First-principles data

crystal & system & theory & remark & result \\
\hline
clean (0001) surface of ruthenium & reaction toluidine → C7H8N* + H* (by C-H scission; toluidine = p-toluidine), cell footprint 1.01 nm² & optB88-vdW//r2SCAN+rVV10 & not checked against measurements & reaction energy (from the separated reactants to the adsorbed products) -2.78 eV \\
Al(111) with a terrace H density of 0.9 per nm² & etch step *AlH2 + *H → AlH3(g) (the Al is an adatom, and takes H from the terrace), simulation cell with a 1.10 nm² cross-section parallel to the surface & RPBE//r2SCAN+rVV10 & not checked against measurements & reaction energy (to the separated products) 0.39 eV; reaction energy (to the adsorbed products, before desorption) -0.55 eV; desorption energy of the gaseous product 0.93 eV \\
clean (110) surface of tungsten & reaction C4H10N* → C4H9* + HN* at a full inhibitor layer of butylamine (bound by BuNH2 → C4H10N* + ½ H2; 6.1 per nm²), cell footprint 1.48 nm² & RPBE//r2SCAN+rVV10 & r2SCAN+rVV10 missed its lab check on layers' densities and losses; the products may lie far above their lowest places & reaction energy (to the adsorbed products) -0.02 eV \\
porous methylated silica glass (SiCOH) containing two CH3 groups per three Si (modeled by Si$_{27}$C$_{18}$O$_{45}$H$_{54}$) & reaction Si-CH3 + H2 → Si-H + CH4 of one molecule with one Si-CH3 bond, one bond selected for low E$_{TS}$, r = 1.84 Å, θ(Si–C–X) = 110°/111°/111°, nearest neighbors of attacked Si: 3 O and 1 C, of leaving C: 3 H and 1 Si & r2SCAN+rVV10 & this method missed its lab check on reaction energies; the glass is a bond-switching model & reaction energy (from the free gas and the empty glass, with the by-product removed to the gas, negative if favourable) -0.06 eV \\
reaction TiI4* + Al* → TiI3* + AlI* on Al-terminated γ-TiAl(110) & - & rev-vdW-DF2 & this method puts whole depositions too far uphill; an adsorbed state has a lower form, perhaps behind a barrier & reaction energy (each species adsorbed separately) -2.21 eV \\
Si(100)-(2×1), with one H on each dimer atom & reaction [C4H10O3P]* + Ru(tmm)(CO)3 → [C4H10O3P]Ru(tmm)(CO)2* + CO (Ru(tmm)(CO)3 = tricarbonyl(trimethylenemethane)ruthenium) at a full inhibitor layer of butylphosphonic acid (bound by BuPO3H2 + H* → PC4H10O3* + H2; 5.1 per nm²), less one molecule per cell,, 1.18 nm² cell & rev-vdW-DF2//r2SCAN+rVV10 & not checked against measurements & reaction energy (from the separated reactants to the adsorbed products) 2.00 eV; reaction energy (from the separated reactants to the separated products) 1.63 eV \\
clean (110) surface of molybdenum & reaction MoCl5 → MoCl4* + Cl* at a full inhibitor layer of acetone (bound by acetone → C3H5O* + ½ H2; 4.6 per nm²), less one molecule per cell,, cell footprint 1.54 nm² & optB88-vdW//r2SCAN+rVV10 & not checked against measurements; other bonds change too; the inhibitors move aside, over an unknown barrier & reaction energy (from the separated reactants to the adsorbed products) -3.91 eV \\
the reaction MoOCl* → MoO* + Cl* on Si-terminated hexagonal MoSi2(10-11) & - & rev-vdW-DF2 & this method puts whole depositions too far uphill & reaction energy (each species adsorbed separately) 0.29 eV \\
surface step cyclo[C(CH$_2$CH$_3$)(SiI)CHCHCHCH]* → cyclo[C(CH$_2$CH$_3$)(Si)CHCHCHCH]* + I* on the Ru/Si-terminated CsCl-type RuSi(110) surface & - & rev-vdW-DF2 & not checked against measurements & reaction energy (each species adsorbed separately) -0.13 eV \\
bare TiN(100) & reaction MeSH → SMe* + H* (by S-H scission, on the surface's metal atoms; MeSH = methanethiol), 1.16 nm² cell & r2SCAN+rVV10 & not checked against measurements & reaction energy (from the separated reactants to the adsorbed products) -1.21 eV \\
HCHO* → CH$_2$* + O* on Rh(211) & - & r2SCAN+rVV10//rev-vdW-DF2 & not checked against measurements; the slab's lower magnetic state isn't used & reaction energy (each species adsorbed separately) -0.32 eV \\
the reaction Al(CH3)2* + TiCl4* → Al(CH3)2Cl* + TiCl3* on Al-terminated Al3Ti(110) & - & RPBE//rev-vdW-DF2 & this method puts whole depositions too far uphill; an adsorbate has partly split & reaction energy (each species adsorbed separately) 0.39 eV \\
SiI$_3$CH$_3$(ads) → CH$_3$(ads) + SiI$_3$(ads) on Si-terminated t-WSi$_2$(112) & - & RPBE//rev-vdW-DF2 & not checked against measurements & reaction energy (each species adsorbed separately) -1.32 eV \\
loss of one H from SiH$_3$OC(CH$_3$)(CHC(CH$_3$)(O))* to form SiH$_2$OC(CH$_3$)(CHC(CH$_3$)(O))* and H* on Si-terminated NiSi$_2$(111) & - & RPBE//rev-vdW-DF2 & not checked against measurements; a lower, chelated state may have been missed & reaction energy (each species adsorbed separately) -0.49 eV \\
surface reaction Al(CH$_3$CH(CH$_2$)CH$_3$)(CH$_3$)(ads) → Al(CH$_3$)(ads) + CH$_3$CH(CH$_2$)CH$_3$(ads) on the Al termination of Al$_3$Ta(110) & - & rev-vdW-DF2 & this method puts whole depositions too far uphill & reaction energy (each species adsorbed separately) 0.25 eV \\
the reaction CHNH* → HCN* + H* on Si-terminated NbSi2(10-12) & - & optB88-vdW//rev-vdW-DF2 & not checked against measurements & reaction energy (each species adsorbed separately) -0.30 eV \\